compound; symmetry; method; atomic volume [Å³/atom]
Zr2GeO2; P-3m1; r2SCAN; 14.9